Simulation summary

LDA run on (Al + Cl)-doped rutile TiO2 (8-f.u. cell, 1 Ti replaced with Al, 1 O replaced with Cl), space group Cm, lowest-energy configuration sampled, fully relaxed at zero pressure, a ≤ b in the parent rutile frame (remark: the same calculation in PBEsol on the r2SCAN+rVV10 structure missed its lab check) finished: optical permittivity along a = 6.40, optical permittivity along b = 6.40, optical permittivity along c = 7.54
PBEsol on r²SCAN+rVV10 geometries run on anatase TiO2 with 3 Sc for Ti and 1 interstitial Sc in 16 formula units, lowest arrangement found, stress-free, space group P1, the ideal anatase cell's axes a ≤ b (remark: this method missed its lab check) finished: optical permittivity along a = 6.21, optical permittivity along b = 5.92, optical permittivity along c = 5.65
PBEsol on r²SCAN+rVV10 geometries run on rutile-type TiO2 with 1 Ge substituted for Ti per 8 formula units, (110)-oriented film, pseudomorphic on SnO2, P1 symmetry, axes of the ideal rutile cell with a ≤ b (remark: this method missed its lab check; for one orientation of the dopants) finished: optical permittivity along a = 6.45, optical permittivity along b = 6.48, optical permittivity along c = 7.15
LDA run on SrTiO3 with the perovskite structure, pseudomorphic (110) layer, equibiaxial strain -0.5%, crystal symmetry C2/m, pseudocubic axis convention a ≤ b (remark: the same calculation in PBEsol on the r2SCAN+rVV10 structure missed its lab check) finished: optical permittivity along a = 6.34, optical permittivity along b = 6.38, optical permittivity along c = 6.33
LDA run on a (100) superlattice of rutile TiO2 and HfO2, 3 and 1 cation planes in turn, stress-free, space group P2, the ideal rutile cell's axes (remark: the same calculation in PBEsol on the r2SCAN+rVV10 structure missed its lab check) finished: optical permittivity along a = 6.57, optical permittivity along b = 6.65, optical permittivity along c = 7.53
LDA run on Hf-alloyed anatase TiO2 with 4 Hf on the Ti sublattice per 8 formula units, one special quasirandom structure, stress-free, space group P21, axes of the ideal anatase cell ordered a ≤ b (remark: the same calculation in PBEsol on the r2SCAN+rVV10 structure missed its lab check) finished: optical permittivity along a = 5.45, optical permittivity along b = 5.45, optical permittivity along c = 4.99
LDA run on rutile-structured TiO2 with 2 gallium substituted for titanium and 1 missing oxygen atom per 8 formula units, lowest-energy configuration found, (001) film under +2% biaxial strain, space group P1, ideal rutile axes with a ≤ b (remark: the same calculation in PBEsol on the r2SCAN+rVV10 structure missed its lab check) finished: optical permittivity along a = 5.94, optical permittivity along b = 5.98, optical permittivity along c = 6.96
LDA run on TiO2 in the rutile structure, (100) film strained 25% of the way to the lattice of RhO2, space group Pnnm, the ideal rutile cell's axes (remark: the same calculation in PBEsol on the r2SCAN+rVV10 structure missed its lab check) finished: optical permittivity along a = 7.57, optical permittivity along b = 7.53, optical permittivity along c = 8.89
PBEsol run on rutile TiO2, (110) film at -3% biaxial strain, space group Imma, the ideal rutile cell's axes a ≤ b (remark: the same calculation in PBEsol on the r2SCAN+rVV10 structure missed its lab check; functionals give different space groups) finished: optical permittivity along a = 6.76, optical permittivity along b = 6.76, optical permittivity along c = 8.20
PBEsol run on rutile TiO2–GeO2 with (001) superlattice ordering, 1 and 3 cation planes in turn, stress-free, space group Cmmm, the ideal rutile cell's axes a ≤ b (remark: the same calculation in PBEsol on the r2SCAN+rVV10 structure missed its lab check) finished: optical permittivity along a = 4.98, optical permittivity along b = 4.98, optical permittivity along c = 5.65
PBEsol on r²SCAN+rVV10 geometries run on rutile-structured TiO2 with 1 magnesium substituted for titanium and 1 missing oxygen atom per 8 formula units, (001) epilayer, +2% biaxial strain, most stable atomic arrangement identified, sp. gr. Cm, ideal rutile crystal axes chosen so that a ≤ b (remark: this method missed its lab check) finished: optical permittivity along a = 5.81, optical permittivity along b = 5.81, optical permittivity along c = 6.77
LDA run on SrTiO3–LaScO3 perovskite superlattice with (111) orientation, 2/2 periodicity in cation planes, stress-free cell, space group P1, pseudocubic frame with a ≤ b ≤ c (remark: the same calculation in PBEsol on the r2SCAN+rVV10 structure missed its lab check) finished: optical permittivity along a = 5.44, optical permittivity along b = 5.49, optical permittivity along c = 5.48
LDA run on anatase TiO2 with 1 Zr for Ti in 8 formula units, (001) film at -2% biaxial strain, space group P2, the ideal anatase cell's axes a ≤ b (remark: the same calculation in PBEsol on the r2SCAN+rVV10 structure missed its lab check; its symmetry isn't settled) finished: optical permittivity along a = 6.50, optical permittivity along b = 6.50, optical permittivity along c = 5.84
PBEsol run on Al-doped anatase TiO2 with 2 Al substituting for Ti and 1 oxygen vacancy per 16 formula units, lowest-energy configuration in the search, zero-stress geometry, symmetry P2/m, a ≤ b along the parent anatase axes (remark: the same calculation in PBEsol on the r2SCAN+rVV10 structure missed its lab check) finished: optical permittivity along a = 6.11, optical permittivity along b = 5.91, optical permittivity along c = 5.71
PBEsol run on Ca-doped anatase TiO2 with 1 Ca substituting for Ti and 1 oxygen vacancy per 16 formula units, lowest-energy configuration found, zero stress, space group P1, axes of the ideal anatase cell with a ≤ b (remark: the same calculation in PBEsol on the r2SCAN+rVV10 structure missed its lab check; functionals give different space groups) finished: optical permittivity along a = 6.12, optical permittivity along b = 6.36, optical permittivity along c = 5.86